Simulation summary

Na1 O6 Sr1 Ta2 (R-3) was studied in phonons alone in r²SCAN, at 300 K, where its mean free path of electrons at 300 K in r2SCAN equals 12.5 nm.